DFT results

Task: estimate the DFT-r2SCAN result for an O atom (neighbours Ga at 1.84 Å (which has 3 O), Zn at 1.94 Å (4 O), Zn at 1.95 Å (4 O), Zn at 2.36 Å (5 O); 3.33 Å from the defect) at an O vacancy (charge 0; the missing O was bonded to 2 Ga and 3 Zn; nearest metals Zn at 1.7 Å, Ga at 1.7 Å, Ga at 2.3 Å, Zn at 2.4 Å and Zn at 2.5 Å) in amorphous InGaZnO4 of low density (5.53 g/cm³) (remark: not checked against measurements; a learned potential made the glass; with the core hole its sign may differ).
Answer: initial-state O 1s core-level shift (CLS) from the mean O binding energy in the defect-free film -0.30 eV and O 1s binding energy shift without final-state effects, relative to the same atom in the absence of the defect -1.10 eV

Task: estimate the DFT-r2SCAN result for the H-H pair (H_i–H_i) in C-type Y2O3 (q = 0) (remark: such values missed their lab check).
Answer: O 1s E_B(defective) − E_B(pristine) in the initial-state picture for an atom 4.2 Å from the defect centre -0.21 eV, O 1s E_B(defective) − E_B(pristine) in the initial-state picture for an atom 4.5 Å from the defect centre -0.15 eV, O 1s E_B(defective) − E_B(pristine) in the initial-state picture for an atom 4.7 Å from the defect centre 0.19 eV, O 1s E_B(defective) − E_B(pristine) in the initial-state picture for an atom 4.9 Å from the defect centre 0.21 eV and O 1s E_B(defective) − E_B(pristine) in the initial-state picture for an atom 5.9 Å from the defect centre 0.18 eV

Q: What does DFT-r2SCAN give for a Cl interstitial defect (Cl_i) in ZrN (space group #225) (most stable site, Cl takes a site of N and pushes that atom out, Cl next to 4 N and 6 Zr, host N displaced off the lattice sites)?
A: The closest Cl-N contact is 2.34 Å, the closest Cl-Zr contact is 2.41 Å and the Cl–vacancy distance (vacancy on the nearest ideal N site) is 0.37 Å.

Q: What does rev-vdW-DF2//r2SCAN+rVV10 give for the reaction Hf(NO3)4 → Hf(NO3)3* + NO3* on amorphous WO3 with 4.1 OH per nm² (a model of tungsten's native oxide) (1.46 nm² cell) (remark: r2SCAN+rVV10 missed its lab check on barriers; one patch of a glass that a learned potential made; the saddle covers only part of the step)?
A: The E_TS − E_IS, with the adsorbed state as initial state (IS) is 0.69 eV and the TS energy relative to separated reactants is -0.51 eV.

Task: estimate the r2SCAN+rVV10 result for Mn adatom on free-standing O-doped 1H-MoTe2 monolayer (one upper-face Te replaced by O) (initial adsorption site, atom arriving from below) (remark: this method missed its lab check).
Answer: z (mid-plane of the sheet = 0) -3.56 Å

Q: What does B2GP-PLYP-D3(BJ)//ωB97X-D3(BJ) give for the gas-phase dissociative ionization e⁻ + HfH(NMe2)2 → HfH(NMe2)⁺ + NMe2 + 2 e⁻ (remark: not checked against measurements)?
A: The thermochemical threshold at 0 K is 10.29 eV.

Q: What does HSE06 (partly with r2SCAN force constants) + T-matrix and Boltzmann transport give for H on As's site in cubic BAs (space group F-43m) (charge -1, 1 unpaired electron, H relaxed off the site, no free-carrier scattering) (remark: the same calculation in r2SCAN missed its lab check on dopants that give free carriers; leaves out scattering by the defect's spin or reorientation; rough, as it's largely extrapolated to long waves)?
A: The phonon heat conductivity for 1 × 10²¹ defects per cubic centimeter at 300 K is 35.0 W m-1 K-1.

Task: estimate the RPBE//r2SCAN+rVV10 result for the reaction AlHMe2 → AlHMe* + Me* (AlHMe2 = hydridodimethylaluminium) on bare Cu(111) (0.88 nm² cell) (remark: not checked against measurements).
Answer: ΔE_r for forming the adsorbed products from the non-interacting reactants -0.03 eV

Task: estimate the DD-PBE0 on r2SCAN geometries result for an excess Cu atom in non-crystalline SnO2 (q = +2 e, Fermi level in mid-gap, arithmetic mean over the global-minimum sites of the cells) (remark: not checked against measurements; a learned potential made the glass).
Answer: solution energy relative to a free copper atom -5.75 eV

Q: What does DFT-r2SCAN give for an O atom (bonded to 2 In and 2 Zn; 2.65 Å from the defect) at interstitial H (charge -1; as H on metal; nearest metals Zn at 1.7 Å, Zn at 1.7 Å, Ga at 2.5 Å, Zn at 3.0 Å and Ga at 3.2 Å) in amorphous In-Ga-Zn-O (In:Ga:Zn = 1:1:2) (remark: such values missed their lab check; a learned potential made the glass; usually not the lowest form at this charge; the sign means little, as η is near 1)?
A: The nuclear quadrupole coupling constant C_Q of ¹⁷O is 2.15 MHz and the EFG tensor asymmetry is 0.91.

Q: What does DD-r2SCAN give for a substitutional Hg impurity at the Al site (Hg_Al) in wurtzite AlN (space group #186) (ground-state structure at each charge state q) (remark: not checked against measurements)?
A: The minimum principal component of the elastic dipole tensor for q = 0 (positive = expansive) is 12.8 eV, the P_2 (q = 0), elastic dipole tensor eigenvalue with P_1 ≤ P_2 ≤ P_3 (positive for expansion) is 16.8 eV and the largest principal value of the elastic dipole tensor in charge state 0 (positive for lattice expansion) is 16.8 eV.

Task: estimate the harmonic transition-state theory on optB88-vdW//rev-vdW-DF2 result for the elementary step cyclo[C(CH2CH2)CHCHCHCH]* → cyclo[C(CHCH2)CHCHCHCH]* + H* on the Mo(110) surface (remark: the same calculation in rev-vdW-DF2 missed its lab check on barriers).
Answer: log10 k_f(200 °C) in s⁻¹ 11.7, log10 k_f(300 °C) in s⁻¹ 11.9, log10 k_f(400 °C) in s⁻¹ 12.1 and base-10 logarithm of the per-site reverse rate constant in s⁻¹ at 300 °C and unit coverages 3.5

Q: What does HSE06 ΔSCF on r2SCAN geometries give for a C-site vacancy (V_C) in 4H-SiC (4H polytype, charge +2, on the C site with 4 Si at 1.89 Å, atom: C with 4 Si at 1.85 to 1.92 Å, 3.1 Å from the defect) (remark: such values missed their lab check)?
A: The C 1s core-level shift relative to the same site in the perfect crystal is 0.97 eV and the ΔE_B(C 1s) relative to the perfect-crystal C site average is 0.99 eV.

Task: estimate the rev-vdW-DF2 result for the reaction TiCpCl2* → TiCpCl* + Cl* on Al-terminated Al3Ti(110) (remark: this method missed its lab check).
Answer: activation energy from the adsorbed reactant 0.30 eV

Q: What does LAK + Boltzmann transport give for ScAl(110) (CsCl structure type) with a single Cl atom adsorbed per surface supercell (surface unit cell of area 128 Å²) (remark: the same calculation in r2SCAN missed its lab check on pure metals; the bare face reconstructs in this cell)?
A: The diffuse scattering fraction 1 - p (0 for specular scattering) is 0.150, the current-direction-averaged slope of film resistivity versus inverse thickness per surface, thick-film limit is 5.77 μΩ cm nm, the thickness-normalised excess resistivity Δρ·d for one surface of a thick film, current in the [001] direction is 4.51 μΩ cm nm, the thickness-normalised excess resistivity Δρ·d for one surface of a thick film, current in the [1-10] direction is 6.99 μΩ cm nm, the diffuse scattering cross-section per defect, σ_diff is 14.3 Å² and the Δ(ρt) relative to the clean surface, per defect per nm² is 5.48 μΩ cm nm.

Q: What does DFT-r2SCAN give for an O atom (bonded to 3 In and 1 Ga; 3.91 Å from the defect) at interstitial H (charge +1; as a hydroxyl; nearest metals In at 2.6 Å, In at 2.8 Å, In at 2.9 Å, In at 3.0 Å and Ga at 3.1 Å) in amorphous In-Ga-Zn-O (In:Ga:Zn = 2:2:1) (remark: not checked against measurements; a learned potential made the glass; without the cell's charged background, about 0.2 eV higher per unit of positive charge; with the core hole its sign may differ)?
A: The initial-state O 1s core-level shift (CLS) from the mean O binding energy in the defect-free film is 0.07 eV and the O 1s binding energy shift without final-state effects, relative to the same atom in the absence of the defect is 0.06 eV.

Q: What does r2SCAN-D4//ωB97X-D3(BJ) give for the gas-phase dissociative ionization e⁻ + Al(nPr)Cl2 → Al(nPr)Cl + Cl⁺ + 2 e⁻ (remark: not checked against measurements)?
A: The thermochemical threshold at 0 K is 18.04 eV.

Q: What does DFT-PBEsol give for lattice diffusion of H in Ru (remark: the same calculation in r2SCAN missed its lab check)?
A: The energy of substitutional H above the most favourable H configuration there is 2.60 eV and the relative energy of interstitial H, referenced to the most stable H state there is 0.00 eV.

Q: What does rev-vdW-DF2 give for an adlayer of CH3C on Al-terminated γ-TiAl(110) (1.37 nm² cell) (remark: the surface itself rearranges)?
A: The surface work function at 8.8 adsorbates/nm² is 3.42 eV and the surface work function at 9.5 adsorbates/nm² is 3.30 eV.

Task: estimate the DFT-PBEsol result for polar orthorhombic HfO2 (space group Pca2_1) with 6.25% of the cations replaced by Lu and 6.25% by Ta (cell and ions relaxed to zero stress, single Hf28Lu2Ta2O64 SQS cell, single-domain state, 1 along the long axis, 3 along P measured from the fluorite phase) (remark: not checked against measurements).
Answer: elastic stiffness constant C11 383 GPa, elastic stiffness constant C22 393 GPa, elastic stiffness constant C33 382 GPa, elastic stiffness constant C23 130 GPa, elastic stiffness constant C13 117 GPa and elastic stiffness constant C12 150 GPa

Task: estimate the LDA + Kubo-Greenwood on PBEsol geometries result for amorphous Cu20Si80 (melt-quenched, atoms at rest) (remark: the same calculation in r2SCAN missed its lab check on glasses; the cells have too few levels near the Fermi level for a sure extrapolation; the true value may be far higher, owing to localization; such Si-rich glasses come out far too low; not fully relaxed; a learned potential made the glass).
Answer: residual electrical resistivity ρ_res 483 uOhm cm

Q: What does HSE06 (partly with r2SCAN force constants) + T-matrix and Boltzmann transport give for a substitutional B impurity at the Ga site (B_Ga) in monoclinic Ga2O3 (tetrahedral Ga site, neutral, B relaxed off the site, 1e20 defects/cm³, axes b < c < a) (remark: the same calculation in r2SCAN missed its lab check)?
A: The a-axis phonon thermal conductivity at 300 K is 10.9 W m-1 K-1, the lattice thermal conductivity along the b axis at 300 K is 17.1 W m-1 K-1 and the κ_lat normal to the ab plane at 300 K is 14.3 W m-1 K-1.

Q: What does optB86b-vdW give for a 4-layer stack of WS2 in AbA BcB AbA BcB stacking (sites lettered from the bottom, anions in capitals) (remark: not checked against measurements)?
A: The interlayer distance between the facing atomic planes of layers 1 and 2 from the bottom is 3.067 Å, the interlayer distance between the facing atomic planes of layers 2 and 3 from the bottom is 3.065 Å and the interlayer distance between the facing atomic planes of layers 3 and 4 from the bottom is 3.068 Å.

Task: estimate the DFT-r2SCAN result for Hf0.5Zr0.5O2 + 6.25 at.% Ni (cation basis), orthorhombic Pbca, antipolar, with 3.12% of O sites empty to balance the dopant charge (zero external stress, random alloy modelled by one Hf15Zr15Ni2O62 SQS) (remark: not checked against measurements).
Answer: relative energy (polar Pca2_1 phase = 0) -5.9 meV per formula unit

Q: What does ωB97M-V//ωB97X-D3(BJ) give for the gas-phase electron–InFBr2 collision process yielding the InFBr⁺ fragment ion, a neutral Br atom and 2 free electrons (remark: not checked against measurements)?
A: The thermochemical threshold at 0 K is 11.39 eV.

Task: estimate the transition-state theory on r2SCAN+rVV10 result for the reaction MoOF4 → MoF4* + O* at a full inhibitor layer of aniline (bound by aniline → C6H6N* + ½ H2; 2.0 per nm²), less one molecule per cell, on clean W(110) (1.48 nm² supercell, gas pressure 10 Pa) (remark: not checked against measurements; with estimated vibrations).
Answer: log10 of the first-order pre-exponential factor for reaction of the adsorbed species in s⁻¹ at 400 °C 13.2 and log10(k/s⁻¹) from the adsorbed state at 400 °C 13.0

Task: estimate the RPBE result for SiH3Cl on bare C54-phase TiSi2(001) (coverage 0.64 per nm², reacted: split into SiH3 (on Si and Ti) and Cl (on Ti), 1 Si-Cl bond opened) (remark: not checked against measurements; the thin slab distorts; the surface is metastable, as it has a lower form; other products may be lower).
Answer: reactive chemisorption energy, gas-phase reference (negative = exothermic) -1.51 eV

Task: estimate the HSE06 on r2SCAN+rVV10 geometries result for w-AlN:Yb with Yb at 8.33% of cation sites (σ = 0, Al44Yb4N48 SQS (one configuration), homogeneous P reversal, wurtzite → h-BN-like → inverted wurtzite) (remark: not checked against measurements).
Answer: polarisation switching barrier 206.7 meV per formula unit

Q: What does PBEsol ΔSCF on r2SCAN+rVV10 geometries give for an F atom (in C4F6; bonded to C, and to Ti of the surface; one of 2 alike) of reacted octafluorocyclobutane (split into C4F6 (on Ti) and 2 × F (on Ti)) on pristine TiN(100) (areal coverage of 0.86 per square nanometer) (remark: not checked against measurements; other products may be lower)?
A: The ΔE_B(F 1s) relative to C-bonded F in C4F8 gas with the surface's pre-adsorption work function added is -3.43 eV.

Task: estimate the LAK on r2SCAN geometries result for an O atom (bonded to 1 Ga and 3 Zn; 3.00 Å from the defect) at interstitial H (charge -1; as H on metal; nearest metals Zn at 1.7 Å, In at 2.0 Å, In at 2.6 Å, Zn at 3.0 Å and Ga at 3.1 Å) in amorphous In-Ga-Zn oxide (In:Ga:Zn = 5:1:6) (remark: such values missed their lab check; a learned potential made the glass; usually not the lowest form at this charge).
Answer: nuclear quadrupole coupling constant C_Q of ¹⁷O -2.85 MHz

Task: estimate the a collision-limit estimate on r2SCAN-D4//PBE0-D3(BJ) result for the gas-phase reaction YCp2(OH) → YCp2 + OH (remark: not checked against measurements).
Answer: log₁₀ of the upper-bound high-pressure-limit rate coefficient in s⁻¹ at 200 °C -39.9, log₁₀ of the upper-bound high-pressure-limit rate coefficient in s⁻¹ at 300 °C -29.9 and log₁₀ of the upper-bound high-pressure-limit rate coefficient in s⁻¹ at 400 °C -23.0

Task: estimate the DFT-PBEsol result for a cluster of 4 Rh atoms on a MoS2 monolayer (unreacted adsorbed state) (remark: the same calculation in r2SCAN+rVV10 missed its lab check).
Answer: energy of the heaped or upright form less the flat-lying form 0.05 eV